Computed values

formula & space group & functional & result & lab value \\
\hline
AlInN2 & P3m1 & HSE06@PBE & computed bandgap energy 2.1 eV & Al0.5In0.5N (alloy, wurtzite, P63mc): optical gap 2.56 eV (film, sputtered on sapphire, degenerate n-type 10^20-10^21 cm-3, Burstein-Moss shifted) \\
SrSe2 & I4/mmm & GLLB-SC & electron effective mass 0.51 m0 & - \\
B2Ir3Lu & P6/mmm & DFT-PBEsol & average DOS within approximately ±0.4 eV of the Fermi level 0.327 states/eV per atom & - \\
Ge2TaY & Pmc21 & DFT-PBE & average DOS within approximately ±0.4 eV of the Fermi level 0.378 states/eV per atom & - \\